PET-OMAD-S+D3(BJ) (machine-learned potential) gives rhombohedral Li₂AsBiO₆ (R3, no. 146) an atomic volume of 10.6 Å³/atom.
LDA gives face-centered cubic copper (-0.8% equibiaxial strain in (001)) a D(E) averaged from about 0.2 eV below to about 0.2 eV above E_F of 0.284 states/eV per atom, a mean Fermi velocity ⟨v_F⟩ of 11.33 10⁵ m/s, a strain energy of 0.770 meV/atom and a mean in-plane normal stress in the tension-positive convention of -1.422 GPa.
rSCAN gives RuCo3 (R-3m) a magnetization M of 1.54 μ_B/atom.
MACE-MPA-0 (machine-learned potential) gives Ge2Si3C3Sn2 (R3m) a bulk modulus B of 105 GPa.